monoclinic ZrO$_2$, Al incorporated on the Zr sublattice adjacent to N incorporated on the O sublattice, charge +1, spin 1/2, on the O site with 3 Zr at a mean 2.09 Å, about C1 symmetry, nucleus: N with 1 O at 1.39 Å, 1 Al at 1.93 Å and 1 Zr at 2.24 Å, part of the defect and with the most spin
functional: HSE06 hybrid DFT
remark: this charge is never the stable one
site-projected net spin of p character (PAW sphere): 0.535 electrons